Calculated properties

C6H6N4O2 (space group P-1) (-1.5% biaxial strain in the (001) plane) was studied in r2SCAN+D3(BJ) (remark: doubtful), where its directionally averaged hole effective mass (harmonic mean) equals 5.112 m_0.

Cs2NiBi2 (space group Cmcm) was studied in r²SCAN (remark: doubtful), where its directionally averaged hole effective mass (harmonic mean) equals 2.685 m_0.

Within GGA-PBEsol, K3Ag2AuAs2 (space group P2/c) is found to have a directionally averaged hole effective mass (harmonic mean) of 0.404 m_0 and an E − E(C2/m ordering) of -0.008 meV/atom.

Within r²SCAN, the magnesium lead sulfide MgPbS2 (space group Pmc2_1, #26) is found to have a directionally averaged hole effective mass (harmonic mean) of 0.907 m_0.

Within r²SCAN, Sr2SnGeO6 (space group C2/m) (remark: doubtful) is found to have a directionally averaged hole effective mass (harmonic mean) of 1.147 m_0.

Within LAK, ordered Hf0.5Zr0.5O2 (space group P4/nmm, #129) (remark: doubtful) is found to have a directionally averaged hole effective mass (harmonic mean) of 0.723 m_0.

Within r²SCAN, IrTeBr (space group P3m1) is found to have a directionally averaged hole effective mass (harmonic mean) of 0.946 m_0.

Within GLLB-SC, Ga2TeSe4 (space group I4/m, #87) (+2% [001] uniaxial strain) is found to have a directionally averaged hole effective mass (harmonic mean) of 1.471 m_0.

hexagonal NiSrO3 (space group P6_3/mmc, #194) (uniaxial [1-100] strain of +3%, laterally clamped) was studied in r2SCAN+rVV10 (remark: doubtful), where its directionally averaged hole effective mass (harmonic mean) equals 3.837 m_0.

the nickel zirconium tin oxide Ni2ZrSnO6 (space group R3, #146) (spin-polarized, FM) was studied in optB88-vdW (remark: doubtful), where its directionally averaged hole effective mass (harmonic mean) equals 1.928 m_0.

BiSc2SbS6 (space group Cm, #8) (lattice parameters set to Sc2BiSbSe6 values) was studied in r2SCAN+D3(BJ), where its directionally averaged hole effective mass (harmonic mean) equals 0.800 m_0.

Within r²SCAN, Ge3SeTe2 (space group Pmmn, #59) is found to have a directionally averaged hole effective mass (harmonic mean) of 0.118 m_0.

Nb9AsO25 (space group P4/n) (-1.5% uniaxial strain along [110]) was studied in r2SCAN+rVV10, where its directionally averaged hole effective mass (harmonic mean) equals 4.018 m_0, its strain energy E_s equals 2.078 meV/atom and its uniaxial stress (tension positive) equals -3.297 GPa.

Within r²SCAN, CoCs2SeSF (space group Cm, #8) (+2% [11-20] uniaxial strain) is found to have a directionally averaged hole effective mass (harmonic mean) of 2.412 m_0, a strain energy E_s of 1.966 meV/atom and a uniaxial stress (tension positive) of 1.348 GPa.

Ag3AsO3 (space group R3c, #161) was studied in r²SCAN, where its directionally averaged hole effective mass (harmonic mean) equals 1.091 m_0.

Within HSE06+D3, C10H6S2 (space group P-1, #2) (remark: doubtful) is found to have a directionally averaged hole effective mass (harmonic mean) of 3.211 m_0.